First-principles data

formula	symmetry	theory	volume [Å3/atom]
Ba1 Cu2 Se4 Zr1	I222	r2SCAN+rVV10	26.5
double perovskite Sr<sub>2</sub>SmBiO<sub>6</sub>	-	r2SCAN	15.3